| Compound | Space group | Case | Theory | Density of states within about 0.4 eV of the Fermi energy [states/eV per atom] |
|---|---|---|---|---|
| Ta3Mo | No. 71 | neutral Mo vacancy defect, 36-site supercell | HSE06 | 0.773 |
| AgPt3Au4Al8 | No. 1 | - | AM05 | 0.209 |